{"formula": "Sc2RuCu", "sg": "P4/mmm", "xc": "DFT-r2SCAN", "quadrupole coupling size (Ru) [MHz]": 96.6, "highest NQR line (Ru) [MHz]": 29.0, "field gradient Vzz (Cu) [×10²¹ V/m²]": 0.88, "field gradient's asymmetry (Cu)": 0.00, "quadrupole coupling size (Cu) [MHz]": 4.70, "highest NQR line (Cu) [MHz]": 2.35}
{"formula": "IrRuMn₂Ti₂Si₂", "sg": "P4̄m2", "xc": "DFT-r2SCAN", "interband ε2 (0.5 eV)": 11, "interband ε2 (0.75 eV)": 5.7, "interband ε2 (1 eV)": 0.68, "interband ε2 (1.25 eV)": 4.4, "interband ε2 (1.5 eV)": 7.7, "interband ε2 (2 eV)": 23}
{"formula": "SnSbS₂Cl", "sg": "P2₁/m", "xc": "r2SCAN+rVV10", "volume [Å³/atom]": 27.1}
{"formula": "Pd₂YEu", "sg": "Amm2", "xc": "DFT-r2SCAN", "electrons per atom (filled shells, Eu 5d)": 1.7, "band centre from the Fermi level (filled shells, Eu 5d) [eV]": -2.36, "electrons per atom (filled shells, Eu 4f)": 6.8, "band centre from the Fermi level (filled shells, Eu 4f) [eV]": -0.35, "electrons per atom (filled shells, Y 4d)": 1.7, "band centre from the Fermi level (filled shells, Y 4d) [eV]": -2.26}
{"formula": "Y3Zn3Ga", "sg": "Imm2", "xc": "DFT-r2SCAN", "resistivity times mean free path along worst axis [×10⁻¹⁶ Ω m²]": 34.7, "spin polarisation of current [%]": 0.0}
{"formula": "Mg₂Ca₂GeSi", "sg": "P6̄m2", "xc": "DFT-r2SCAN", "formation energy [eV/atom]": -0.49}
{"formula": "ZnAg₂P₂O₇", "sg": "P4₂/mnm", "xc": "r2SCAN shifted to the HSE06 gap", "onset of direct absorption at 1 per μm [eV]": 4.89, "calculated onset above band gap [eV]": 0.85, "onset of direct absorption at 10 per μm [eV]": 6.86, "direct absorption at 589 nm [per μm]": 0.00, "efficiency of an ideal solar cell 0.5 μm thick by direct absorption [%]": 0.0}
{"formula": "Al₇Zn₂La₃", "sg": "R3̄m", "xc": "DFT-r2SCAN", "permittivity at 633 nm (ε1)": -6.3, "permittivity at 633 nm (ε2)": 34}
{"formula": "Cr₄O₃F₉", "sg": "P1", "xc": "r2SCAN+U", "elastic constant (C24) [GPa]": 15.6, "elastic constant (C25) [GPa]": 1.1, "elastic constant (C26) [GPa]": 3.3, "elastic constant (C34) [GPa]": -10.3, "elastic constant (C35) [GPa]": -7.5, "elastic constant (C36) [GPa]": 4.8}
{"formula": "Zn₆VMg", "sg": "P4/mmm", "xc": "DFT-r2SCAN", "resistivity times mean free path along worst axis [×10⁻¹⁶ Ω m²]": 30.2}
{"formula": "YLa₃Na₄Te₈", "sg": "R3̄m", "xc": "r2SCAN+rVV10", "electrons per atom (filled shells, La 5d)": 1.8, "electrons per atom (filled shells, La 4f)": 0.2, "band centre from the valence band top (filled shells, La 4f) [eV]": -0.80, "electrons per atom (filled shells, Y 4d)": 1.8, "electrons per atom (filled shells, Te 5s)": 1.7, "band centre from the valence band top (filled shells, Te 5s) [eV]": -9.82}
{"formula": "Al₄IrLa", "sg": "Pmma", "xc": "DFT-r2SCAN", "electrons per atom (filled shells, La 5d)": 2.3, "band centre from the Fermi level (filled shells, La 5d) [eV]": -2.80, "electrons per atom (filled shells, La 4f)": 0.2, "band centre from the Fermi level (filled shells, La 4f) [eV]": -1.83, "electrons per atom (filled shells, Ir 5d)": 8.1, "band centre from the Fermi level (filled shells, Ir 5d) [eV]": -3.99}
{"formula": "Bi₂CaSr₂", "sg": "Ibam", "xc": "r2SCAN+rVV10", "nearest neighbours (Ca–Bi) [Å]": 3.15, "nearest neighbours (Sr–Bi) [Å]": 3.33}
{"formula": "CeAl(BO3)2", "sg": "R-3", "xc": "r2SCAN+U", "electron density of states mass [m_e]": 3.5, "effective density of conduction states at 300 K [per cm³]": 1.6e+20, "distance to the next conduction band of its spin [eV]": 0.12, "distance to the conduction bottom of the other spin [eV]": 0.69, "hole density of states mass [m_e]": 24, "effective density of valence states at 300 K [per cm³]": 3e+21}
{"formula": "Fe₂CaGe₂", "sg": "C2/m", "xc": "DFT-r2SCAN", "electrons per atom (filled shells, Fe 3d)": 6.7, "band centre from the Fermi level (filled shells, Fe 3d) [eV]": -2.81, "electrons per atom (filled shells, Ge 4s)": 1.5, "band centre from the Fermi level (filled shells, Ge 4s) [eV]": -9.14, "electrons per atom (filled shells, Ge 4p)": 3.5, "band centre from the Fermi level (filled shells, Ge 4p) [eV]": -3.12}
{"formula": "HgPb₄Se₅", "sg": "I4/mmm", "xc": "r2SCAN+rVV10", "states at the Fermi level [per eV per atom]": 0.035}